Calculated properties

formula  system  theory  remark  result
gas-phase dissociative electron attachment e⁻ + Mo(NtBu)2Me → Mo(NtBu)2 + CH3⁻  -  B2GP-PLYP-D3(BJ)//ωB97X-D3(BJ)  not checked against measurements; a ground state's spin is unsure  0 K thermochemical limit for the reaction 3.10 eV
an isolated pair of neutral He and Ba atoms  lowest electronic state found  scalar-relativistic r2SCAN  -  energy spacing of the two most stable electronic configurations identified at an interatomic distance of 1.4 Å 0.10 eV; energy spacing of the two most stable electronic configurations identified at an interatomic distance of 1.5 Å 0.13 eV; energy spacing of the two most stable electronic configurations identified at an interatomic distance of 1.6 Å 0.15 eV; energy spacing of the two most stable electronic configurations identified at an interatomic distance of 1.8 Å 0.20 eV; energy spacing of the two most stable electronic configurations identified at an interatomic distance of 2 Å 0.23 eV; energy spacing of the two most stable electronic configurations identified at an interatomic distance of 2.2 Å 0.25 eV